When ScPt₂Ag [No. 139] (at the lattice parameters of ScPt₂Zn) is calculated with DFT (r2SCAN), the basal-plane ρλ is 16.06 10⁻¹⁶ Ω m² and the ρλ along the c-axis is 12.45 10⁻¹⁶ Ω m².
We ran DFT (r2SCAN) on HfTaMo2 [P4/mmm] and found that its basal-plane ρλ is 5.183 10⁻¹⁶ Ω m² and its ρλ along the c-axis is 5.607 10⁻¹⁶ Ω m².
When SrAgZnGa₂ [No. 119] is calculated with DFT (PBEsol), the basal-plane ρλ is 12.00 10⁻¹⁶ Ω m², the ρλ along the c-axis is 11.25 10⁻¹⁶ Ω m², the Voigt-Reuss-Hill Poisson ratio ν_VRH is 0.312, the v_L (polycrystal) is 3.880 km/s, the transverse sound velocity v_t of the polycrystalline aggregate is 2.028 km/s and the Debye temperature from elastic wave velocities is 246.9 K.
We ran WC on fcc calcium metal (uniaxially strained by +3% along [111], zero transverse strain) and found that its basal-plane ρλ is 11.76 10⁻¹⁶ Ω m² and its ρλ along the c-axis is 12.90 10⁻¹⁶ Ω m².
We ran DFT (r2SCAN) on Ge₂W [No. 139] and found that its basal-plane ρλ is 43.70 10⁻¹⁶ Ω m² and its ρλ along the c-axis is 31.05 10⁻¹⁶ Ω m².
When AuCu [R-3m] is calculated with DFT (r2SCAN), the basal-plane ρλ is 7.872 10⁻¹⁶ Ω m² and the ρλ along the c-axis is 8.422 10⁻¹⁶ Ω m².
We ran DFT (r2SCAN) on HfNi₂Cu [No. 123] and found that its basal-plane ρλ is 11.45 10⁻¹⁶ Ω m² and its ρλ along the c-axis is 34.59 10⁻¹⁶ Ω m².
When WSiC₂ [No. 160] is calculated with DFT (r2SCAN), the basal-plane ρλ is 13.44 10⁻¹⁶ Ω m² and the ρλ along the c-axis is 27.37 10⁻¹⁶ Ω m².
We ran DFT (PBEsol) on Mg₂LiNi [No. 123] (at the lattice parameters of Mg₂PdNi) and found that its basal-plane ρλ is 8.761 10⁻¹⁶ Ω m² and its ρλ along the c-axis is 10.37 10⁻¹⁶ Ω m².
When TaIrNiZn [I-4m2] is calculated with DFT (PBEsol), the basal-plane ρλ is 75.13 10⁻¹⁶ Ω m² and the Voigt-Reuss-Hill Poisson ratio ν_VRH is 0.364.
When Rh [P63/mmc] (+2% biaxial strain in the (0001) plane) is calculated with DFT (r2SCAN), the basal-plane ρλ is 4.309 10⁻¹⁶ Ω m², the ρλ along the c-axis is 3.721 10⁻¹⁶ Ω m², the energy difference ΔE with respect to the unstrained lattice is 18.35 meV per atom and the avg. in-plane stress (+ = tension) is 9.830 GPa.
When LaAuN [P4/nmm] is calculated with DFT (PBEsol), the basal-plane ρλ is 25.19 10⁻¹⁶ Ω m², the ρλ along the c-axis is 11.01 10⁻¹⁶ Ω m², the Voigt-Reuss-Hill Poisson ratio ν_VRH is 0.302, the v_L (polycrystal) is 4.306 km/s, the transverse sound velocity v_t of the polycrystalline aggregate is 2.294 km/s and the Debye temperature from elastic wave velocities is 292.7 K.
We ran DFT (PBEsol) on La3P2S [P-3m1] and found that its basal-plane ρλ is 23.28 10⁻¹⁶ Ω m², its ρλ along the c-axis is 27.34 10⁻¹⁶ Ω m², its Voigt-Reuss-Hill Poisson ratio ν_VRH is 0.261, its v_L (polycrystal) is 5.131 km/s, its transverse sound velocity v_t of the polycrystalline aggregate is 2.916 km/s and its Debye temperature from elastic wave velocities is 325.7 K.
We ran r2SCAN+rVV10 on platinum (Pt) [No. 225] (+2% axial strain in the [111] direction) and found that its basal-plane ρλ is 3.472 10⁻¹⁶ Ω m², its ρλ along the c-axis is 3.958 10⁻¹⁶ Ω m², its energy difference ΔE with respect to the unstrained lattice is 3.191 meV per atom and its σ_uniaxial (tensile > 0) is 3.609 GPa.
We ran DFT (r2SCAN) on Nb₂SiP [No. 99] and found that its basal-plane ρλ is 10.64 10⁻¹⁶ Ω m² and its ρλ along the c-axis is 49.26 10⁻¹⁶ Ω m².
We ran DFT (PBEsol) on SrSnN [P4/nmm] and found that its basal-plane ρλ is 15.01 10⁻¹⁶ Ω m², its ρλ along the c-axis is 95.82 10⁻¹⁶ Ω m², its Voigt-Reuss-Hill Poisson ratio ν_VRH is 0.244, its v_L (polycrystal) is 4.563 km/s, its transverse sound velocity v_t of the polycrystalline aggregate is 2.653 km/s and its Debye temperature from elastic wave velocities is 319.6 K.
We ran DFT (PBEsol) on BaPtZn2Ge [I4mm] and found that its basal-plane ρλ is 17.02 10⁻¹⁶ Ω m², its ρλ along the c-axis is 18.77 10⁻¹⁶ Ω m², its Voigt-Reuss-Hill Poisson ratio ν_VRH is 0.338, its v_L (polycrystal) is 3.608 km/s, its transverse sound velocity v_t of the polycrystalline aggregate is 1.784 km/s and its Debye temperature from elastic wave velocities is 217.6 K.
When HfTi₃Pd₂ [No. 99] is calculated with DFT (PBEsol), the basal-plane ρλ is 10.66 10⁻¹⁶ Ω m², the ρλ along the c-axis is 16.91 10⁻¹⁶ Ω m², the Voigt-Reuss-Hill Poisson ratio ν_VRH is 0.323, the v_L (polycrystal) is 5.096 km/s, the transverse sound velocity v_t of the polycrystalline aggregate is 2.607 km/s and the Debye temperature from elastic wave velocities is 342.3 K.
When Pt₃Ag₂Cu [No. 164] is calculated with DFT (PBEsol), the basal-plane ρλ is 7.205 10⁻¹⁶ Ω m², the ρλ along the c-axis is 15.09 10⁻¹⁶ Ω m², the Voigt-Reuss-Hill Poisson ratio ν_VRH is 0.344, the v_L (polycrystal) is 4.345 km/s, the transverse sound velocity v_t of the polycrystalline aggregate is 2.119 km/s and the Debye temperature from elastic wave velocities is 288.1 K.
When Zr₂ZnGa₃ [No. 166] is calculated with DFT (PBEsol), the basal-plane ρλ is 23.45 10⁻¹⁶ Ω m², the ρλ along the c-axis is 26.75 10⁻¹⁶ Ω m², the Voigt-Reuss-Hill Poisson ratio ν_VRH is 0.214, the v_L (polycrystal) is 5.634 km/s, the transverse sound velocity v_t of the polycrystalline aggregate is 3.399 km/s and the Debye temperature from elastic wave velocities is 439.8 K.
When Mg₂WPt₃ [No. 123] is calculated with DFT (PBEsol), the basal-plane ρλ is 10.79 10⁻¹⁶ Ω m², the ρλ along the c-axis is 17.91 10⁻¹⁶ Ω m², the Voigt-Reuss-Hill Poisson ratio ν_VRH is 0.269, the v_L (polycrystal) is 4.548 km/s, the transverse sound velocity v_t of the polycrystalline aggregate is 2.556 km/s and the Debye temperature from elastic wave velocities is 341.1 K.
We ran rMS-RPBEl on face-centered cubic palladium (under biaxial strain of +1.5% in the (111) plane) and found that its basal-plane ρλ is 4.734 10⁻¹⁶ Ω m², its ρλ along the c-axis is 3.621 10⁻¹⁶ Ω m², its energy difference ΔE with respect to the unstrained lattice is 5.044 meV per atom and its avg. in-plane stress (+ = tension) is 3.592 GPa.
We ran DFT (r2SCAN) on TiAuIn₂ [No. 123] and found that its basal-plane ρλ is 17.55 10⁻¹⁶ Ω m² and its ρλ along the c-axis is 12.86 10⁻¹⁶ Ω m².
When LaRh₂NiB [No. 123] (at the lattice parameters of ScRh₂NiB) is calculated with DFT (r2SCAN), the basal-plane ρλ is 28.11 10⁻¹⁶ Ω m² and the ρλ along the c-axis is 49.61 10⁻¹⁶ Ω m².
When LuZr₃ [No. 123] is calculated with DFT (r2SCAN), the basal-plane ρλ is 11.54 10⁻¹⁶ Ω m² and the ρλ along the c-axis is 11.37 10⁻¹⁶ Ω m².
We ran DFT (r2SCAN) on IrRh₃ [No. 187] and found that its basal-plane ρλ is 4.493 10⁻¹⁶ Ω m² and its ρλ along the c-axis is 2.991 10⁻¹⁶ Ω m².
We ran DFT (PBEsol) on V₄GaGe [No. 123] and found that its basal-plane ρλ is 11.60 10⁻¹⁶ Ω m², its ρλ along the c-axis is 29.16 10⁻¹⁶ Ω m², its Voigt-Reuss-Hill Poisson ratio ν_VRH is 0.287, its v_L (polycrystal) is 6.515 km/s, its transverse sound velocity v_t of the polycrystalline aggregate is 3.561 km/s and its Debye temperature from elastic wave velocities is 498.4 K.
We ran DFT (r2SCAN) on vanadium hemicarbide (V₂C) [No. 166] and found that its basal-plane ρλ is 11.12 10⁻¹⁶ Ω m² and its ρλ along the c-axis is 8.319 10⁻¹⁶ Ω m².
We ran DFT (r2SCAN) on ZrPd₃ [No. 139] (at the lattice parameters of TaPd₃) and found that its basal-plane ρλ is 15.37 10⁻¹⁶ Ω m² and its ρλ along the c-axis is 17.21 10⁻¹⁶ Ω m².
We ran DFT (r2SCAN) on ZrHfN₂ [No. 166] and found that its basal-plane ρλ is 7.327 10⁻¹⁶ Ω m² and its ρλ along the c-axis is 8.965 10⁻¹⁶ Ω m².
We ran DFT (r2SCAN) on scandium monoselenide (ScSe) [No. 186] and found that its basal-plane ρλ is 16.71 10⁻¹⁶ Ω m² and its energy relative to the P63/mmc phase is 457.2 meV per atom.
We ran DFT (r2SCAN) on NbRhIr2 [P4/mmm] and found that its basal-plane ρλ is 11.18 10⁻¹⁶ Ω m² and its ρλ along the c-axis is 12.12 10⁻¹⁶ Ω m².